formula	system	functional	remark	effective coordination number in cation layer 1 (counted from the surface, mean of both faces)	effective coordination number in cation layer 2 (counted from the surface, mean of both faces)	effective coordination number in cation layer 3 (counted from the surface, mean of both faces)	effective coordination number in cation layer 4 (counted from the surface, mean of both faces)
freestanding ZrO$_2$ membrane with ($\bar{1}$01) faces and 8 cation layers, derived from the monoclinic P21/c polymorph	with 1 HF taken up on each face per 35 Å² cell	r2SCAN+rVV10	not checked against measurements	5.6	6.7	6.7	6.7